[HSE06] ScPd [Pm-3m], In substituting for Pd, 1 in 16 (remark: doubtful: it includes the strain energy of another functional's geometry): substitution energy = 1.31 eV
[vdW-DF2] Ag4Zn [C2/m, monoclinic], Zn-site Mg (MgZn), 1 in every 7 substituted (remark: doubtful: it includes the strain energy of another functional's geometry): substitution energy = -0.82 eV
[PBEsol] MgTl2SiSe4 [I-42m, tetragonal], Se-site P (PSe), 1 in every 16 substituted: substitution energy = 1.94 eV
[r²SCAN+SOC] HfNi2Si2 [I4/mmm], Ru substituting for Hf, 1 in 5 (remark: doubtful: it includes the strain energy of another functional's geometry): substitution energy = 3.04 eV
[PBEsol] Pb2SnSe2Te [P3m1, trigonal], Sn-site Bi (BiSn), 1 in every 4 substituted: substitution energy = 0.58 eV
[MACE-MPA-0 (machine-learned potential)] CdZn2S3 [Cm, monoclinic], Cd-site Ag (AgCd) (site 2 of 2), 1 in every 6 substituted: substitution energy = 1.38 eV
[rMS-RPBEl] YRhSb [F-43m, cubic], Y-site Sc (ScY), 1 in every 8 substituted (remark: doubtful: it includes the strain energy of another functional's geometry): substitution energy = 0.04 eV
[BEEF-vdW] ScCuGa2 [P4/mmm, tetragonal], Sc-site Lu (LuSc), 1 in every 8 substituted (remark: doubtful: it includes the strain energy of another functional's geometry): substitution energy = 0.30 eV